Computed values

Compound  Space group  Method  Remark  Formation energy [eV per atom]
cubic TiNbNi4  F-43m, cubic  DFT (LDA)  doubtful: it includes the strain energy of another functional's geometry  -0.30